Simulation summary

Within PBEsol+D3(BJ), Al3La2Si [Pmm2, #25] (remark: doubtful) is found to have a density of states within about 0.2 eV of the Fermi energy of 0.400 states/eV per atom.